compound	symmetry	system	method	remark	result
bare TiO2 anatase (101)	-	ligand transfer O* + NbF5 → O-NbF4* + F*, which hands F to a top Ti atom (originally bonded to 5 O), 1.55 nm² cell	transition-state theory on rev-vdW-DF2//r2SCAN+rVV10	not checked against measurements; a higher saddle may lie on the way	log10 of the unimolecular rate constant in s⁻¹ at 150 °C, adsorbed state to transition state 7.2; log10 of the unimolecular rate constant in s⁻¹ at 250 °C, adsorbed state to transition state 8.2; log10 of the unimolecular rate constant in s⁻¹ at 350 °C, adsorbed state to transition state 8.9
gas-phase dissociation RuCpH → RuCp + H	-	-	CCSD(T)//ωB97X-D3(BJ)	not checked against measurements; some of this molecule's thresholds have a large triples correction	0 K bond dissociation energy 3.29 eV
α-quartz SiO2	-	N–C complex (N(O)–C(Si)), charge 0, C1 symmetry, local vibrational mode: the 2nd highest of 4, mainly a stretch of O-C, in a phonon gap	r²SCAN	its lab check passed, but had no case like this	harm. freq. 978 1/cm; ω_harm (¹²C → ¹³C at the defect's C) 965 1/cm; ¹⁸O-labelled mode wavenumber in the harmonic approximation (label replacing one ¹⁶O at 1.40 Å from the C of the defect) 960 1/cm
Si2N2O	Cmc21, orthorhombic	O on the N site, in its lowest form at each charge	r²SCAN	not checked against measurements	lowest diagonal component of the elastic dipole tensor in its principal axes, for charge state +1 and a Fermi level at the valence band edge (positive if it swells the crystal) -6.7 eV; median eigenvalue of P_ij for q = +1 and E_F = E_v (positive = lattice expansion) -4.9 eV; largest elastic dipole eigenvalue at charge +1, Fermi energy at the valence-band maximum (positive if the lattice expands) -2.0 eV